Computed values

crystal & symmetry & functional & length of lattice vector a [angstrom] & lattice parameter c [angstrom] & ρ [g/cm³] & mean NN distance [angstrom] & shortest interatomic distance [angstrom] \\
\hline
rhombohedral Cd₂SSe & No. 166 & r2SCAN meta-GGA & 3.943 & 19.32 & 6.433 & 2.772 & 2.755 \\